DFT results

compound	space group	method	result
TiMo2Al9	Fmmm	DFT-r2SCAN	density 4.438 g/cm³; mean distance to the nearest neighbour 2.666 Å; lattice constant a 5.355 Å; lattice constant b 8.376 Å; lattice constant c 16.10 Å; mean distance from the Ti site to its 12 nearest neighbours 2.771 Å
YLuNb2O8	C2	DFT-HSE06	density 6.631 g/cm³; mean distance to the nearest neighbour 1.940 Å; lattice constant a 7.011 Å; lattice constant b 10.92 Å; lattice constant c 5.055 Å; β of the conventional cell 131.6 °
Ti4CuHg3	I4/mmm	DFT-r2SCAN	density 10.14 g/cm³; mean distance to the nearest neighbour 2.903 Å; lattice constant a 5.889 Å; lattice constant c 8.091 Å; mean distance from Hg to its 12 nearest neighbours 2.917 Å; mean distance from Cu to its 12 nearest neighbours 2.917 Å
ZrZnIn	P6_3/mmc	DFT-r2SCAN	density 7.729 g/cm³; mean distance to the nearest neighbour 2.780 Å; mean distance from Zn to its 11 nearest neighbours 2.993 Å
CsZnP	P63/mmc	DFT-r2SCAN	density 4.481 g/cm³; mean distance to the nearest neighbour 2.830 Å; lattice constant a 4.096 Å; lattice constant c 11.70 Å; mean distance from the Cs site to its 12 nearest neighbours 3.760 Å
LaPd2PtAuAg	Cm	DFT-r2SCAN	density 12.45 g/cm³; mean distance to the nearest neighbour 2.855 Å; mean distance from Pt to its 6 nearest neighbours 2.721 Å; mean distance from Au to its 6 nearest neighbours 2.714 Å
Ta2Ti2VN5	P-6m2	DFT-r2SCAN	density 9.668 g/cm³; mean distance to the nearest neighbour 2.145 Å; lattice constant a 2.888 Å; lattice constant c 13.76 Å; mean distance from the Ti site to its 6 nearest neighbours 2.152 Å
Y4RuCo	I422	DFT-r2SCAN	density 5.965 g/cm³; mean distance to the nearest neighbour 2.933 Å; lattice constant a 6.782 Å; lattice constant c 6.242 Å; mean distance from the Y site to its 4 nearest neighbours 2.933 Å
PtCu3	I4/mmm	DFT-r2SCAN	density 12.77 g/cm³; mean distance to the nearest neighbour 2.592 Å; lattice constant a 3.721 Å; lattice constant c 14.49 Å; shortest distance from Pt to another atom 2.594 Å
Na2PbGeTeSe3	Cm	DFT-r2SCAN	density 5.292 g/cm³; mean distance to the nearest neighbour 2.648 Å; lattice constant a 7.644 Å; lattice constant b 10.30 Å; lattice constant c 6.501 Å; β of the conventional cell 122.1 °
RbAlSe2	R-3m	DFT-r2SCAN	density 4.462 g/cm³; mean distance to the nearest neighbour 2.804 Å; lattice constant a 3.844 Å; lattice constant c 23.60 Å; mean distance from the Rb site to its 6 nearest neighbours 3.386 Å
InAu2AsTe4	P1	DFT-PBEsol	density 7.503 g/cm³; mean distance to the nearest neighbour 2.658 Å